Simulation summary

## PbSnSTe [R3m], (11-20) facet, 4.4 Å slab
DFT-PBE results
conduction band minimum below the vacuum level: 3.4 eV

## ScBiSb2Te6, 2D sheet
r²SCAN+rVV10 results
remark: doubtful
conduction band minimum below the vacuum level: 4.6 eV

## Al4PAs3 [Cm], (010) facet, 4.0 Å slab
DFT (LDA) results
conduction band minimum below the vacuum level: 3.9 eV

## HP3-SiS2, (110) facet, 11.4 Å slab
DFT-PBE results
conduction band minimum below the vacuum level: 4.3 eV

## Cd2ZnSe3 [I-4m2], (100) facet, 8.5 Å slab
TPSS results
conduction band minimum below the vacuum level: 4.1 eV

## Mg2Sn, (111)-oriented film, roughly 12 angstroms thick
DFT-r2SCAN results
conduction band minimum below the vacuum level: 3.0 eV

## tellurantimony (Sb2Te3), 2D sheet, 1-layer slab
PBE+D3(BJ) results
conduction band minimum below the vacuum level: 4.1 eV

## InAlPAs [R3m], (11-20) facet, 8.2 Å slab
DFT-r2SCAN results
conduction band minimum below the vacuum level: 4.0 eV

## NaInTe2 [I4/mcm], (101) facet, 5.4 Å slab
DFT-PBE results
conduction band minimum below the vacuum level: 3.0 eV

## NaNO2 [Imm2], (110) surface, 6.1 Å film
DFT-PBE results
conduction band minimum below the vacuum level: 3.1 eV

## alpha-quartz GeO2 [P3221], (0001) facet, 7.6 Å slab
DFT-PBEsol results
conduction band minimum below the vacuum level: 5.4 eV

## In3Ga2As5 [Cm], (11-20) facet, 4.2 Å slab
DFT-r2SCAN results
conduction band minimum below the vacuum level: 3.6 eV

## ZrMo2O8, Nb(Mo) in a sheet, 25% Nb substitution
DFT-PBE results
remark: doubtful
conduction band minimum below the vacuum level: 8.3 eV

## Hf3Zr2S9Se [Cm], 2D sheet, thickness of 2 layers
DFT (LDA) results
remark: doubtful
conduction band minimum below the vacuum level: 5.4 eV

## SnGeSe4 [P2/m], 2D sheet, 1-layer slab
rev-vdW-DF2 results
conduction band minimum below the vacuum level: 5.7 eV

## ZnCl2 [R-3m], sheet, 4 layers
HSE06@PBE results
conduction band minimum below the vacuum level: 3.1 eV